First-principles data

Calculations on HfTiMoPt [P4mm] with PET-OMat-S (machine-learned potential) yield a C44 of 47.84 GPa, a ν_VRH of 0.355, an isotropic aggregate V_P of 4.419 km s⁻¹, a v_t (polycrystal) of 2.095 km s⁻¹ and a Debye temperature from elastic constants of 272.8 K.